r²SCAN+SOC run on triclinic CdIn6As4Sb3 in P1, close pair (remark: doubtful: it includes the strain energy of another functional's geometry) finished: pair interaction energy E_int (negative values indicate attraction) = 0.187 eV
MACE-MPA-0 (machine-learned potential) run on BC15, atomically thin sheet, far pair finished: pair interaction energy E_int (negative values indicate attraction) = 0.005 eV
GGA-PBEsol run on Mg6Zn2Te7I in Cm, far pair (remark: doubtful) finished: pair interaction energy E_int (negative values indicate attraction) = -0.619 eV
GGA-PBE run on monoclinic Mg6Zn6S5ClSe6 in Cm, close pair (remark: doubtful) finished: pair interaction energy E_int (negative values indicate attraction) = 0.003 eV